Calculations on AsCl3 adsorbed on α-cristobalite SiO2(101) with 4.9 × 10¹⁴ single silanols per cm² (0.61 intact molecules per nm²) with r2SCAN+rVV10 (remark: this method missed its lab check) yield an adsorption energy (negative if bound) of -0.56 eV.